PBE+D3(BJ)+SOC gives SnS2 (P63/mmc) (remark: doubtful: it includes the strain energy of another functional's geometry) an energy relative to the P63mc structure of 277.9 meV/atom. GFN1-xTB (tight binding) predicts that wurtzite carborundum (initial structure: wurtzite) has an energy relative to the P63mc structure of 26.67 meV/atom. WC gives ZnS (P63/mmc) an energy relative to the P63mc structure of 212.5 meV/atom.